Within BLYP, monoclinic WMo5 (P2/m) is found to have an average volume per atom of 16.4 Å³/atom.